Computed values

Compound & Symmetry & Method & Remark & net magnetic moment μ [Bohr magnetons per atom] \\
\hline
BaRh$_2$GeSi & I4mm & r²SCAN & - & 0.00 \\
sodium bismuth sulfide & R$\bar{3}$m & r²SCAN & - & 0.00 \\
HgAsO3 & P-31m & r²SCAN+rVV10 & - & 0.00 \\
RhZrTe$_4$ & P2/m & r²SCAN+rVV10 & - & 0.00 \\
BaTh3Cu2Ge4 & R-3m & r²SCAN & - & 0.00 \\
ThIr3Ge2 & P6/mmm & r²SCAN+rVV10 & - & 0.00 \\
ThCuP$_2$ & P4/nmm & r²SCAN & - & 0.00 \\
Cu$_2$SiSe$_3$ & C2 & r²SCAN+rVV10 & - & 0.00 \\
cubic lead fluoride & - & HSE06+D3 & - & 0.00 \\
Zr3Sn8O22 & P21 & r²SCAN & - & 0.00 \\
LaRh & P6$_3$/mmc & GGA-PBEsol & - & 0.00 \\
strontium pyroarsenate & C2/m & r²SCAN & - & 0.00 \\
CeGd$_2$O$_4$Cl & I$\bar{4}$m2 & r²SCAN & the magnetic order is undecided & 0.00 \\
Cs2ZrF6 & P-3m1 & r²SCAN & - & 0.00 \\
samarium cobaltite perovskite & - & r²SCAN & 4f moments left out & 0.00 \\
ScRhSi & Pnma & r²SCAN & - & 0.00 \\